When the CoAgCu5 (11-20) surface (R3m) (3.9 Å slab) is calculated with DFT (r2SCAN), the E_surf is 1.62 J/m2. We ran hybrid DFT (HSE06) on the SrCa2Zn3 (110) surface (P4/mmm) (7.8 Å slab) (remark: doubtful: it includes the strain energy of another functional's geometry) and found that its E_surf is 0.65 J/m2.